DFT results

compound	system	functional	remark	packing density with the lowest energy per molecule (out of 3.22, 4.02 and 4.6) [molecules/nm²]
clean rhodium (111) surface	ordered monolayer of the thiol C6H6S (R-SH → RS* + ½ H2, R = phenyl)	rev-vdW-DF2	this kind of calculation missed its lab check; at one density or more, a ring has leant over, and binds through its carbons	3.22